DFT results

| formula | symmetry | case | method | remark | result | experiment |
|---|---|---|---|---|---|---|
| Cu1 In1 | R-3m | - | DFT (PBEsol) | - | density 8.535 g/cm3; avg. NN distance rNN 2.743 Å; cell parameter a 3.107 Å; c-axis length 12.45 Å; shortest distance between copper and a neighbouring atom 2.743 Å | - |
| PdFe | R-3m | - | DFT (PBE) | - | density of states within about 0.2 eV of the Fermi energy 0.912 states/eV per atom; average vF 3.723 10⁵ m/s; spin polarization near EF -69.45 %; maximum spin magnetic moment on a single atom 2.918 μ_B | PdFe (P4/mmm): ordered moment 2.9 μB (for Fe, neutron diffraction) |
| antimony selenoiodide | Pnma | -2.4% equibiaxial strain in (100) | PBE+D3(BJ) | - | E(ε) − E(0) 6.500 meV per atom; mean biaxial stress (tension positive) -1.488 GPa | - |
| Hf2 S5 Se1 Ta1 | Cm | - | DFT (PBE) | - | density of states within about 0.2 eV of the Fermi energy 0.286 states/eV per atom | - |
| Ca1 Ga2 | P63/mmc | -1% equibiaxial strain in (0001) | DFT (PBEsol) | - | density of states within about 0.2 eV of the Fermi energy 0.123 states/eV per atom; E(ε) − E(0) 1.788 meV per atom; mean biaxial stress (tension positive) -1.473 GPa | - |
| BST50 | Amm2 | at 6 GPa | DFT (PBEsol) | - | mean atomic volume 11.8 Å^3/atom | - |
| Ba1 N3 Sn1 | Pm-3m | - | DFT (LDA) | - | density of states within about 0.2 eV of the Fermi energy 1.059 states/eV per atom | - |
| Cd1 O8 W2 Zn1 | P2 | - | DFT (PBE) | doubtful: it includes the strain energy of another functional's geometry | enthalpy of formation -1.88 eV atom⁻¹ | - |
| Ag3Pt3Si2 | Pmmm | - | DFT (PBEsol) | - | density of states within about 0.2 eV of the Fermi energy 0.514 states/eV per atom | - |
| NaW7 | P-4m2 | +1.5% biaxial strain in the (110) plane | DFT (PBE) | - | mean atomic volume 16.8 Å^3/atom | - |
| yttrium orthoaluminate | Imma | - | DFT (r2SCAN) | - | me* 0.77 m₀ | - |
| Br1 In1 P1 Sn1 | R3m | - | optB88-vdW | without LO-TO splitting | highest optical phonon frequency at Γ 195 cm-1 | - |